First-principles data

NbVS4 (P-6m2) by PBE+D3(BJ) => heat of formation -1.07 eV per atom
ordered W0.5Mo0.5N (P-3m1), biaxially strained by +3.6% in the (0001) plane by DFT (PBEsol) => lattice parameter a 2.929 Å, c 5.572 Å, D_calc 12.35 g/cm3, avg. NN distance rNN 2.188 Å, shortest W nearest-neighbour distance 2.184 Å, maximum first-shell bond length around tungsten 2.184 Å
Nb2AsP (Cc) by DFT (r2SCAN) => shortest Nb nearest-neighbour distance 2.536 Å, maximum first-shell bond length around niobium 2.637 Å
β-MoGe2 (I4/mmm), biaxially strained by -0.5% in the (001) plane by DFT (PBEsol) (remark: without LO-TO splitting) => ω_max(Γ) 268 cm⁻¹
Li2MgTa2O7 (I4/mmm) by DFT (PBE) => heat of formation -2.55 eV per atom
Mg2HfSiO6 (R3) by HSE06@PBE => calculated bandgap 6.66 eV
Sn2Ge2Se3Te3 (Cm) by PET-OMat-S (machine-learned potential) => heat of formation -0.19 eV per atom
Ge2SiN4 (Cc), biaxially strained by +0.75% in the (001) plane by PET-OMAD-S (machine-learned potential) => average volume per atom 10.8 Å^3/atom
Mo2CrN3 (Cmc21) by PET-OMat-S (machine-learned potential) => heat of formation -0.50 eV per atom
Ti2Ta2Co5Ni (P4mm) by PET-OMat-S (machine-learned potential) => Hill shear modulus 64.66 GPa, Young's modulus (Voigt–Reuss–Hill average) 173.1 GPa, elastic tensor component C11 230.9 GPa, elastic tensor component C12 171.9 GPa, elastic tensor component C13 132.9 GPa, elastic tensor component C33 273.0 GPa
MgCdZnTe3 (P3m1), biaxially strained by +0.5% in the (0001) plane by DFT (PBEsol) => calculated direct band gap 0.895 eV
Pb3ZrTi2O9 (Cmmm), at a pressure of 5 GPa by hybrid DFT (HSE06) => calculated bandgap 3.24 eV